DFT results

DFT (r2SCAN) gives La5Os2O12 (#12) a heat of formation of -2.9 eV atom⁻¹.

r²SCAN+rVV10 predicts that WC-type ZrTe (10-11) on top of monoclinic Zn2V2O7 (110) has a shortest distance across the interface of 1.97 Å and an interface dipole potential of -1.83 eV.